Simulation summary

Within PBE0-D3(BJ)//ωB97X-D3(BJ), gaseous Pt(acac)⁻ (triplet, anion of: (acetylacetonato)platinum) (remark: the singlet is spin-contaminated, so the true gap may differ much) is found to have a singlet–triplet electronic energy gap (ES − ET) of 0.21 eV.